Computed values

amorphous Al2O3 with 7.2 OH per nm², N atom (bonded to 2 C and Al, and to Al of the surface) of intact adsorbed Al(NMe2)3, coverage 0.90 per nm² by HSE06 ΔSCF on r2SCAN+rVV10 geometries (remark: its lab check passed, but had no case like this; one small patch, and a learned potential made the glass; the surface is metastable, as it has a lower form; at best metastable, as a reacted form is lower; a bond of the surface opens) -> core-level N 1s binding energy (from the vacuum level of the adsorbate-free surface, calibrated to one measured line) 403.93 eV
clean TiN(100), surface N atom (bonded to 5 Ti, and to Ru of the adsorbate; 0.1 Å below the adsorbate-free surface's top heavy atom) beside intact adsorbed RuO4, coverage = 0.86/nm2 by r2SCAN ΔSCF on r2SCAN+rVV10 geometries (remark: its lab check passed, but had no case like this; partly dissociated, with a bond stretched by over 18%) -> core-level N 1s binding energy (from the Fermi level, calibrated to one measured line) 397.43 eV, core-level N 1s binding-energy shift (relative to the substrate's own line) 0.21 eV, initial-state part of the N 1s shift (relative to the substrate's own line) 0.26 eV, final-state (screening) part of the N 1s shift (relative to the substrate's own line) -0.05 eV
bare (001) surface of C54-TiSi₂, N atom (in C2H6N; bonded to 2 C, and to Si of the surface) of reacted Sn(NMe2)4 (split into C2H6NSn (on Si and Ti), 2 × C2H6N (on Ti) and C2H6N (on Si)), coverage = 0.64/nm2 by r2SCAN ΔSCF on r2SCAN+rVV10 geometries (remark: its lab check passed, but had no case like this; the thin slab distorts; the surface is metastable, as it has a lower form; other products may be lower) -> core-level N 1s binding energy (from the Fermi level, calibrated to one measured line) 398.51 eV
NH₂/NH-terminated a-Si₃N₄ (4.3 NH₂ nm⁻², 4.3 NH nm⁻²), surface N atom (bonded to 3 Si; 3.7 Å below the adsorbate-free surface's top heavy atom) beside intact adsorbed Hf(NMe2)4, coverage = 0.86/nm2 by HSE06 ΔSCF on r2SCAN+rVV10 geometries (remark: its lab check passed, but had no case like this; one small patch, and a learned potential made the glass; the surface is metastable, as it has a lower form; a bond of the surface opens) -> core-level N 1s binding energy (from the vacuum level of the adsorbate-free surface, calibrated to one measured line) 401.28 eV, core-level N 1s binding-energy shift (relative to the substrate's own line) 0.21 eV
Mo(110), with half a layer of O in threefold hollows (2×1), N atom (bonded to 2 C and Hf) of intact adsorbed HfCp(NMe2)3, coverage 0.89 per nm² by RPBE ΔSCF on r2SCAN+rVV10 geometries (remark: its lab check passed, but had no case like this; at best metastable, as a reacted form is lower; the hole is probably overscreened in this small cell) -> core-level N 1s binding energy (from the Fermi level, calibrated to one measured line) 397.88 eV
α-cristobalite SiO2(101) with 4.9 single silanols per nm², N atom (in C12H29HfN3; bonded to 2 C and Hf; N-C 1.46 Å, N-Hf 2.02 Å; one of 2 alike) of the adsorbed product of the step O-Hf(NEt2)3* + H → O-Hf(NEt2)2(NEtCHMe)* + H2 (earlier: Hf(NEt2)4 binds at O-H and loses NEt2 as HNEt2), coverage 0.61 per nm² by PBEsol ΔSCF on r2SCAN+rVV10 geometries (remark: its lab check passed, but had no case like this; the product may have lower forms) -> core-level N 1s binding energy (from the vacuum level of the adsorbate-free surface, calibrated to one measured line) 402.83 eV
bare Rh(111), N atom (bonded to 3 F, and to Rh of the surface) of intact adsorbed NF3, coverage 1.01 per nm² by PBEsol ΔSCF on r2SCAN+rVV10 geometries (remark: its lab check passed, but had no case like this; at best metastable, as a reacted form is lower) -> core-level N 1s binding energy (from the Fermi level, calibrated to one measured line) 404.57 eV
hydroxylated monoclinic HfO2(-111), with 2.3 terminal OH and 2.3 bridging OH per nm², N atom (bonded to 2 C and Hf; accepting an H bond from O) of intact adsorbed Hf(NEtMe)4, coverage 0.76 per nm² by HSE06 ΔSCF on r2SCAN+rVV10 geometries (remark: its lab check passed, but had no case like this) -> core-level N 1s binding energy (from the vacuum level of the adsorbate-free surface, calibrated to one measured line) 402.61 eV
uncovered (110) face of tungsten, N atom (in C2H6N; bonded to 2 C, and to 2 W of the surface) of the adsorbed product of the step Hf(NMe2)4 → Hf(NMe2)3* + NMe2*, coverage = 0.88/nm2 by RPBE ΔSCF on r2SCAN+rVV10 geometries (remark: its lab check passed, but had no case like this; the product may have lower forms) -> core-level N 1s binding energy (from the Fermi level, calibrated to one measured line) 398.68 eV
amorphous HfO2 between TaN(001) electrodes, N atom (bonded to 5 Ta at 2.20 to 2.24 Å; in the electrode's outer plane) in a stack by r2SCAN ΔSCF (remark: atoms' shifts narrowly missed their lab check; one small model of the interface) -> core-level N 1s binding energy (from the Fermi level, calibrated to one measured line) 397.39 eV, core-level N 1s binding-energy shift (relative to the mean line inside the electrode) -0.49 eV
TaN(100) (cubic, clean, distorted), surface N atom (bonded to H and 4 Ta; 0.3 Å above the adsorbate-free surface's top heavy atom) beside reacted HCOOH (split into CHO2 (on Ta) and H (on N)), coverage = 0.65/nm2 by RPBE ΔSCF on r2SCAN+rVV10 geometries (remark: its lab check passed, but had no case like this; the thin slab distorts; the surface is metastable, as it has a lower form; the slab is probably too thin, so it may be 0.4 eV off; other products may be lower) -> core-level N 1s binding energy (from the Fermi level, calibrated to one measured line) 398.57 eV, core-level N 1s binding-energy shift (relative to the substrate's own line) 0.12 eV
N-incorporated SiO₂ on Si(001), N atom (bonded to 3 Si at 1.73 to 1.76 Å; 3.7 Å from the defect's centre; 0.3 Å into the amorphous SiO2 from the interface) at a regular Si-Si bond with added 2 F (charge 0; 1.3 Å into the Si from the interface) in a stack by PBEsol ΔSCF on HSE06 geometries (remark: atoms' shifts narrowly missed their lab check; one small model of the interface) -> core-level N 1s binding energy (from the valence band maximum of Si, calibrated to one measured line) 397.78 eV
clean amorphous InGaZnO₄, N atom (in C8H24N4Ta; bonded to 2 C and Ta, and to Ga of the surface) of the adsorbed product of the step Ta(NMe2)5 → Ta(NMe2)4* + NMe2*, coverage = 0.86/nm2 by HSE06 ΔSCF on r2SCAN+rVV10 geometries (remark: its lab check passed, but had no case like this; one small patch, and a learned potential made the glass; the product may have lower forms) -> core-level N 1s binding energy (from the vacuum level of the adsorbate-free surface, calibrated to one measured line) 404.46 eV
bare GaN(10-10), surface N atom (bonded to 3 Ga, and to In of the adsorbate; level with the adsorbate-free surface's top heavy atom) beside reacted InMe3 (split into CH3In (on Ga and N), CH3 (on N) and CH3 (on Ga)), coverage 1.01 per nm² by PBEsol ΔSCF on r2SCAN+rVV10 geometries (remark: its lab check passed, but had no case like this; other products may be lower) -> core-level N 1s binding energy (from the vacuum level of the adsorbate-free surface, calibrated to one measured line) 402.06 eV, core-level N 1s binding-energy shift (relative to the substrate's own line) -0.02 eV
0.25 ML O(hcp)/Ru(0001)-(2×2), N atom (in C6H18N3Sn; bonded to 2 C and Sn, and to Ru of the surface) of reacted Sn(NMe2)4 (split into C6H18N3Sn (on Ru) and C2H6N (on Ru)), coverage = 0.99/nm2 by PBEsol ΔSCF on r2SCAN+rVV10 geometries (remark: its lab check passed, but had no case like this; other products may be lower) -> core-level N 1s binding energy (from the Fermi level, calibrated to one measured line) 398.25 eV
clean Si(100)-p(2×2) surface with asymmetric dimers, N atom (in C3H8N; bonded to 2 C, and to Si of the surface) of the adsorbed product of the step Hf(NEtMe)4 → Hf(NEtMe)3* + NEtMe*, coverage = 0.85/nm2 by HSE06 ΔSCF on r2SCAN+rVV10 geometries (remark: its lab check passed, but had no case like this; the product may have lower forms) -> core-level N 1s binding energy (from the vacuum level of the adsorbate-free surface, calibrated to one measured line) 402.98 eV